DFT results

compound	system	method	remark	result
amorphous indium-zinc oxide (1:3 In:Zn)	In atom (bonded to 6 O; to 5 O without the defect; 2.70 Å from the defect) at interstitial H (charge -1; as a hydroxyl; nearest metals In at 2.6 Å, Zn at 2.7 Å, In at 2.7 Å, Zn at 2.9 Å and Zn at 2.9 Å)	LAK on r2SCAN geometries	such values missed their lab check, which had only other elements; a learned potential made the glass; it may ionize in a larger cell; metals trap two of the electrons, and in HSE06 such forms are almost never as stable as charge +1; includes a lasting rearrangement of the glass; the sign means little, as η is near 1	QCC C_Q for In-115 -178 MHz
As vacancy close to the interface between Al₂O₃ and the As-terminated GaAs(001) surface	0.7 Å into the GaAs from interface 1, the upper As-terminated (001) face of GaAs against Al2O3, at a site bonded to 2 Al + 2 Ga	HSE06	one site in one model; includes a wider rearrangement of the stack; the defect moves or rebonds away from this site; this method missed its lab check	effective correlation energy U for defect charge q = 0 0.39 eV
SiH₂Cl₂(ads) → SiH₂Cl(ads) + Cl(ads) on TaSi₂(101̄2) (Si termination, Br precoverage 7.9 nm⁻²)	1.53 nm² cell	harmonic transition-state theory on optB88-vdW//rev-vdW-DF2	the same calculation in rev-vdW-DF2 missed its lab check on clean surfaces' barriers; the layer has a lower arrangement that the search missed; the surface itself rearranges; the layer rearranges into a higher form than its reference, and a lower one may exist; may include a further rebuilding of the surface; only an estimate, as no saddle converged	log₁₀ of the reaction probability per gas-surface collision at 300 °C, without blocking by the layer -24.1
clean Co(0001)	adsorbed product of the step TaCl5 → TaCl4* + Cl*, coverage 1.19 per nm²	r2SCAN on r2SCAN+rVV10 geometries	the product may have lower forms	WF after adsorption 4.76 eV
Co-for-Al substitution at the CSL interface of RuAl(110) and TiN(111) (N-terminated)	one solute atom per 1.64 nm², matched at 13:21 surface cells, rotated by 11.3°, TiN strained by 1.7% and -1.2%	r2SCAN	not checked against measurements; an idealized interface, with no sites tried inside the TiN	minimum segregation energy over all sites, relative to a substitutional site in bulk RuAl (negative if bound) -0.05 eV
a-In–Ga–Zn–O with cation ratio In:Ga:Zn = 5:1:6	O atom (bonded to 2 In and 2 Zn at 2.00 to 2.50 Å), defect-free, quenched sample 6	r2SCAN	such values missed their lab check; a learned potential made the glass	NQCC C_Q for ¹⁷O 2.31 MHz; asymmetry parameter of the nuclear quadrupole interaction 0.57
Hf₀.₇₅Zr₀.₂₅O₂:La (Pca2₁, 12.5% cation-site substitution, 3.12% of O sites vacant for charge balance)	stress-free, one quasi-random Hf21Zr7La4O62 cell, uniform polarization reversal with oxygen crossing the cation planes, through Pbcm	r2SCAN+rVV10	includes an atom's hop to another site	V‡ per cation site 34.46 Å³; calculated band gap (at the transition state) 4.01 eV
reaction Al(C2H5)3Cl* + ZrCpCl2* → Zr(C2H5)CpCl2* + Al(C2H5)2Cl* on Al-terminated D023-ZrAl3(110)	-	rev-vdW-DF2	this method missed its lab check; further bonds break past the saddle	energy barrier measured from the isolated adsorbed reactants 1.32 eV